Calculated properties

[HSE06] Ga5As3Se3 in Pmm2: high-frequency dielectric constant = 8.43, refr. index = 2.90, birefringence = 0.030, reflectance in the transparent region below the gap = 0.238, α_e = 44.2 Å³ per formula unit
[HSE06] CaV2O6 (calcium metavanadate) in C2/c: high-frequency dielectric constant = 3.16, refr. index = 1.78, birefringence = 0.183, reflectance in the transparent region below the gap = 0.078, α_e = 14.4 Å³ per formula unit
[HSE06] In3VO7 in Cmcm: high-frequency dielectric constant = 5.46, refr. index = 2.34, birefringence = 0.379, reflectance in the transparent region below the gap = 0.160, α_e = 18.8 Å³ per formula unit
[HSE06] Ba2TaN3 in C2/c: high-frequency dielectric constant = 5.35, refr. index = 2.31, birefringence = 0.055, reflectance in the transparent region below the gap = 0.157, α_e = 17.2 Å³ per formula unit
[HSE06] laurionite-type barium hydroxide chloride: high-frequency dielectric constant = 3.03, refr. index = 1.74, birefringence = 0.014, reflectance in the transparent region below the gap = 0.073, α_e = 7.00 Å³ per formula unit
[r2SCAN] beta-LiUO2(AsO4) in P-1: high-frequency dielectric constant = 3.23, lattice contribution to the permittivity ε_latt = 4.95, refr. index = 1.80, birefringence = 0.142, reflectance in the transparent region below the gap = 0.081, α_e = 13.3 Å³ per formula unit
[HSE06] AgCrO3F in C2/m: high-frequency dielectric constant = 3.56, refr. index = 1.89, birefringence = 0.281, reflectance in the transparent region below the gap = 0.094, α_e = 9.69 Å³ per formula unit
[HSE06] SrGeSe3 in C2/m: high-frequency dielectric constant = 6.09, refr. index = 2.47, birefringence = 0.282, reflectance in the transparent region below the gap = 0.179, α_e = 20.7 Å³ per formula unit
[HSE06] double perovskite Eu2HoTaO6: high-frequency dielectric constant = 4.44, refr. index = 2.11, birefringence = 0.019, reflectance in the transparent region below the gap = 0.127, α_e = 17.6 Å³ per formula unit
[HSE06] SrSiO3 (strontium metasilicate) in P-1: high-frequency dielectric constant = 2.66, refr. index = 1.63, birefringence = 0.029, reflectance in the transparent region below the gap = 0.057, α_e = 6.02 Å³ per formula unit [experiment: SrSiO3 (monoclinic): refractive index 1.599 (at 589 nm, smaller of two listed indices)]
[r²SCAN and r²SCAN+rVV10] Sr2ZnSbAs in Cmc21: high-frequency dielectric constant = 10.1, lattice contribution to the permittivity ε_latt = 6.70, refr. index = 3.18, birefringence = 0.038, reflectance in the transparent region below the gap = 0.272, α_e = 26.2 Å³ per formula unit
[HSE06] Li3PS4 in Pmn21: high-frequency dielectric constant = 3.77, refr. index = 1.94, birefringence = 0.024, reflectance in the transparent region below the gap = 0.103, α_e = 18.0 Å³ per formula unit
[HSE06] Ti3W2O12 in Pbcn: high-frequency dielectric constant = 4.16, refr. index = 2.04, birefringence = 0.054, reflectance in the transparent region below the gap = 0.117, α_e = 34.2 Å³ per formula unit
[HSE06] Ba3Sr5Ti8O24 in P4/mmm: high-frequency dielectric constant = 5.21, refr. index = 2.28, birefringence = 0.001, reflectance in the transparent region below the gap = 0.153, α_e = 68.2 Å³ per formula unit
[r²SCAN and r²SCAN+rVV10] ZrCl4 in P2/c: high-frequency dielectric constant = 3.27, lattice contribution to the permittivity ε_latt = 2.66, refr. index = 1.81, birefringence = 0.116, reflectance in the transparent region below the gap = 0.083, α_e = 14.0 Å³ per formula unit
[r²SCAN+rVV10 and HSE06] Gd2(C3H2O6)3·6H2O in R32: high-frequency dielectric constant = 2.33, lattice contribution to the permittivity ε_latt = 2.35, refr. index = 1.53, birefringence = 0.038, reflectance in the transparent region below the gap = 0.043, α_e = 39.8 Å³ per formula unit
[HSE06] SrRh2(P2O7)2 in P-1: high-frequency dielectric constant = 3.31, refr. index = 1.82, birefringence = 0.087, reflectance in the transparent region below the gap = 0.085, α_e = 26.2 Å³ per formula unit
[HSE06] SrCaZnN2 in I4mm: high-frequency dielectric constant = 5.24, refr. index = 2.29, birefringence = 0.355, reflectance in the transparent region below the gap = 0.153, α_e = 12.3 Å³ per formula unit
[r²SCAN and r²SCAN+rVV10] LaAgMgTe3 in P21/m: high-frequency dielectric constant = 9.60, lattice contribution to the permittivity ε_latt = 9.91, refr. index = 3.10, birefringence = 0.160, reflectance in the transparent region below the gap = 0.262, α_e = 30.5 Å³ per formula unit
[r2SCAN] SrAlSiH in P3m1: high-frequency dielectric constant = 11.3, lattice contribution to the permittivity ε_latt = 6.06, refr. index = 3.36, birefringence = 0.357, reflectance in the transparent region below the gap = 0.293, α_e = 14.2 Å³ per formula unit
[HSE06] Ge3As2P in C2/m: high-frequency dielectric constant = 11.6, refr. index = 3.40, birefringence = 0.271, reflectance in the transparent region below the gap = 0.298, α_e = 25.5 Å³ per formula unit
[HSE06] CrSO4·5H2O in P-1: high-frequency dielectric constant = 2.34, refr. index = 1.53, birefringence = 0.026, reflectance in the transparent region below the gap = 0.044, α_e = 13.3 Å³ per formula unit
[r2SCAN] half-Heusler TiPdSn in F-43m: high-frequency dielectric constant = 21.7, lattice contribution to the permittivity ε_latt = 5.59, refr. index = 4.66, birefringence = 0.000, reflectance in the transparent region below the gap = 0.418, α_e = 12.2 Å³ per formula unit
[HSE06] SrCa3Se4 in Cmmm: high-frequency dielectric constant = 4.92, refr. index = 2.22, birefringence = 0.003, reflectance in the transparent region below the gap = 0.143, α_e = 29.1 Å³ per formula unit
[HSE06] AgBi4F13 in I-4: high-frequency dielectric constant = 3.13, refr. index = 1.77, birefringence = 0.001, reflectance in the transparent region below the gap = 0.077, α_e = 24.8 Å³ per formula unit
[HSE06] Al2Te5 in Cmc21: high-frequency dielectric constant = 10.4, refr. index = 3.23, birefringence = 1.159, reflectance in the transparent region below the gap = 0.278, α_e = 41.7 Å³ per formula unit
[HSE06] alumotantite (aluminium tantalate): high-frequency dielectric constant = 4.25, refr. index = 2.06, birefringence = 0.091, reflectance in the transparent region below the gap = 0.120, α_e = 7.46 Å³ per formula unit
[HSE06] CH2CoO3 in R-3: high-frequency dielectric constant = 2.53, refr. index = 1.59, birefringence = 0.037, reflectance in the transparent region below the gap = 0.052, α_e = 5.99 Å³ per formula unit
[r2SCAN] zincblende GeSi: high-frequency dielectric constant = 13.0, lattice contribution to the permittivity ε_latt = 0.01, refr. index = 3.60, birefringence = 0.000, reflectance in the transparent region below the gap = 0.319, α_e = 8.13 Å³ per formula unit
[r2SCAN] Cu4P3Se4 in P-1: high-frequency dielectric constant = 9.76, lattice contribution to the permittivity ε_latt = 2.73, refr. index = 3.12, birefringence = 0.380, reflectance in the transparent region below the gap = 0.265, α_e = 39.3 Å³ per formula unit
[r²SCAN and PBEsol+U] EuIr2P2 in P3221: high-frequency dielectric constant = 34.3, lattice contribution to the permittivity ε_latt = 15.2, refr. index = 5.86, birefringence = 0.713, reflectance in the transparent region below the gap = 0.502, α_e = 20.0 Å³ per formula unit
[r²SCAN and HSE06] Sm3MnAlS7 in P63: high-frequency dielectric constant = 6.32, lattice contribution to the permittivity ε_latt = 9.81, refr. index = 2.51, birefringence = 0.023, reflectance in the transparent region below the gap = 0.185, α_e = 39.5 Å³ per formula unit